TaWMo (Fmm2), +1.6% biaxial strain in the (001) plane, other dimensions held by DFT-LDA → mean nearest-neighbor separation 2.716 angstrom, shortest W–X distance (X in the first shell) 2.690 angstrom, maximum first-shell W–neighbour separation r$_{max}$ 2.798 angstrom